Crystal  Space group  Functional  Result
Sr3SbBr3  Pm-3m  r2SCAN  atomic volume 38.0 Å³/atom
Al2AsBi3GaIn  Pm  LDA  atomic volume 29.8 Å³/atom
Mo2P3  P-6m2  HISS  atomic volume 15.0 Å³/atom
CdAlSbS  R3m  PET-OMAD-S (machine-learned potential)  G_VRH 21.03 GPa; Hill Young's modulus EH 55.63 GPa; single-crystal elastic constant C11 86.31 GPa; single-crystal elastic constant C12 37.47 GPa; single-crystal elastic constant C13 32.22 GPa; single-crystal elastic constant C33 94.09 GPa
AgAuSc  I4mm  HSE06  ΔHf -0.62 eV per atom
Hf2NiZr  P4/mmm  PBEsol  single-crystal elastic constant C13 100.1 GPa; single-crystal elastic constant C33 165.4 GPa; single-crystal elastic constant C44 67.73 GPa; direction-averaged Drude plasma frequency 4.210 eV; ωp (basal plane) 4.217 eV; free-carrier plasma energy in the c direction 4.196 eV
C2CaO6Sr  R-3  MACE-MPA-0 (machine-learned potential)  G_VRH 26.99 GPa; Hill Young's modulus EH 71.55 GPa; maximum zone-centre vibrational frequency of the computational cell 1397 cm^-1; isotropic Poisson ratio (VRH) 0.325; vL (polycrystal) 5.882 km s⁻¹; polycrystalline shear wave velocity 2.993 km s⁻¹
InTi  Pmma  LDA  mean magnitude of the group velocity on the Fermi surface 2.195 10⁵ m/s